First-principles data

- monoclinic Rh7Ir3 [C2/m]: r²SCAN small-sphere absorption in water over the 400–700 nm range 6.3 μm²/μm³, small-sphere absorption in water over the 700–1350 nm range 1.5 μm²/μm³
- orthorhombic TiNiP2 [Pnma]: r²SCAN interband imaginary permittivity ε″ at 0.5 eV 65, interband imaginary permittivity ε″ at 0.75 eV 39, interband imaginary permittivity ε″ at 1 eV 30, interband imaginary permittivity ε″ at 1.25 eV 25, interband imaginary permittivity ε″ at 1.5 eV 24, interband imaginary permittivity ε″ at 2 eV 18
- orthorhombic Rb5SbS4Br2 [Amm2]: r2SCAN+rVV10 shifted to the HSE06 gap refractive index n (λ → ∞) 1.78, optical dielectric constant 3.17, n at 589 nm 1.83, birefringence Δn at long wavelengths 0.013, birefringence Δn at 589 nm 0.012, νd 20
- TlDyTe2 [R-3m]: r2SCAN+rVV10 bulk-to-shear modulus ratio 1.63, longitudinal wave speed cL 2.95 km/s, sound velocity vT (shear mode) 1.71 km/s, average acoustic velocity 1.90 km/s, Debye temp. 175 K, κ_min 0.34 W/(m K)